DFT results

Q: What does PET-OMAD-S (machine-learned potential) give for GeSi3O8 (C2, no. 5) (+2.4% biaxial strain parallel to (001), zero out-of-plane strain)?
A: The strain energy is 2.581 meV atom⁻¹ and the average in-plane stress (tensile positive) is 1.127 GPa.

Task: estimate the SevenNet-0 (machine-learned potential) result for CrTiZrN3 (Imm2, no. 44) (remark: without LO-TO splitting).
Answer: top zone-centre optical mode 495 cm^-1

Q: What does r²SCAN give for CuIn2GeO6 (P-6m2, no. 187) (biaxially strained by +1.2% in the (0001) plane)?
A: The net magnetic moment μ is 0.1 μ_B/atom.

Q: What does PBE give for a sheet of W2MoS6 (-1% in-plane biaxial strain)?
A: The ionisation energy is 5.8 eV.

Task: estimate the PBE result for Sn2Si3Ge5 (Imm2, no. 44) (biaxially strained by -1% in the (001) plane).
Answer: cell volume per atom 25 Å³/atom

Task: estimate the PBE result for KBiNb2O6 (P4/mmm, no. 123).
Answer: cell volume per atom 13 Å³/atom

Task: estimate the PBEsol result for Mg5Zn2O7 (C2/m, no. 12) (+3% biaxial strain parallel to (100), zero out-of-plane strain).
Answer: calculated bandgap 2.4 eV

Q: What does PBE give for Mg2ZrGeO6 (R3, no. 146)?
A: The mass density is 4.721 g/cm^3, the mean nearest-neighbour (NN) spacing is 1.971 angstrom, the lattice constant a is 5.203 angstrom, the lattice parameter c is 13.89 angstrom and the mean Zr-site bond distance (CN = 6) is 2.130 angstrom.

Task: estimate the HSE06@PBE result for In2GaAlO6 (R3).
Answer: calculated bandgap 3.5 eV

Task: estimate the PBE+D3(BJ) result for InAlSb2 (P-4m2, no. 115) (uniaxial strain ∥ [100]: +0.5%).
Answer: average electron effective mass 0.04 m₀

Task: estimate the RPBE result for Sc2LuAlO6 (R3, no. 146) (remark: doubtful: it includes the strain energy of another functional's geometry).
Answer: E_form -3.1 eV per atom

Q: What does GW (G0W0@PBE) give for HfSnO4 (Cmmm, no. 65)?
A: The calculated bandgap is 3.7 eV.